Simulation summary

With r2SCAN, we obtain for AuGa2Mg6 in P-6, no. 174 a net magnetization of 0.00 μB/atom.
Calculations on As6O7Si2 in R-3, no. 148 with r2SCAN yield a net magnetization of 0.00 μB/atom.
With PBEsol, we obtain for La4Sb3 in I4/mmm, no. 139 a net magnetization of 0.00 μB/atom.
Calculations on LuSiZn in P-6m2, no. 187 with PBEsol yield a net magnetization of 0.00 μB/atom.
Calculations on Li3AuSn in R3m with r2SCAN+rVV10 yield a net magnetization of 0.00 μB/atom.
With r2SCAN+rVV10, we obtain for BrHIRb in R3m, no. 160 a net magnetization of 0.00 μB/atom.
With r2SCAN, we obtain for Ca3In2O12Si3 garnet a net magnetization of 0.00 μB/atom.
With r2SCAN+rVV10, we obtain for AuK3O4S in P-43m, no. 215 a net magnetization of 0.00 μB/atom.
Calculations on RuTh2 in I4/mcm, no. 140 with PBEsol yield a net magnetization of 0.00 μB/atom.
Calculations on Al4GaNi2Sc in I4/mmm, no. 139 with r2SCAN yield a net magnetization of 0.00 μB/atom.
With PBE, we obtain for AlGaLiRu in F-43m, no. 216 a net magnetization of 0.00 μB/atom.
With r2SCAN, we obtain for Li3NO3 in Amm2, no. 38 a net magnetization of 0.00 μB/atom.
Calculations on VB3O7 in P1 with r2SCAN yield a net magnetization of 0.00 μB/atom.
With r2SCAN, we obtain for BeNi in Pm-3m, no. 221 a net magnetization of 0.00 μB/atom.
With r2SCAN, we obtain for Cd2LaNi in Cmcm, no. 63 a net magnetization of 0.00 μB/atom.
With r2SCAN+rVV10, we obtain for Ca2GaN in Cmcm, no. 63 a net magnetization of 0.00 μB/atom.
Calculations on MgO4PbTe in Pnma, no. 62 with r2SCAN+rVV10 yield a net magnetization of 0.00 μB/atom.
Calculations on ScZrN2 in P42/mmc with r2SCAN yield a net magnetization of 0.00 μB/atom.
With r2SCAN, we obtain for Rb2Te3 in Pnma a net magnetization of 0.00 μB/atom.
Calculations on Cl2I3K in C2, no. 5 with r2SCAN+rVV10 yield a net magnetization of 0.00 μB/atom.
Calculations on BaCs4I6 in I4/mmm, no. 139 with r2SCAN+rVV10 yield a net magnetization of 0.00 μB/atom.
With r2SCAN+rVV10, we obtain for NaIBr2 in R-3m a net magnetization of 0.00 μB/atom.
Calculations on SiBr2 in Pnma with r2SCAN+rVV10 yield a net magnetization of 0.00 μB/atom.
Calculations on LiMgPd2Sb2 in P-4m2, no. 115 with PBE yield a net magnetization of 0.00 μB/atom.